First-principles data

Calculations on the (110) surface of WNi (space group P4/mmm) (9.4 Å film) with DFT (PBE) yield a theoretical E_gap of 0.00 eV.
With r2SCAN meta-GGA, we obtain for Hf2TiNiSi4 (space group Pm) a density of 7.647 g/cc, an avg. NN distance rNN of 2.431 Å, a cell parameter a of 5.036 Å, a cell length b of 3.699 Å, a cell parameter along the c axis of 6.826 Å and a β (conventional cell) of 100.4 degrees.
With DFT (PBE), we obtain for Sr2LaIn intermetallic (space group Fm-3m, No. 225) a formation enthalpy of 0.03 eV per atom.
With PET-OMat-S+D3(BJ) (machine-learned potential), we obtain for the neutral Va(Zn) defect (site 4 of 5) in Zn5MgS3Se3 (space group P3m1, No. 156) (36-atom simulation cell, with respect to the elemental phases) a formation enthalpy of 3.14 eV.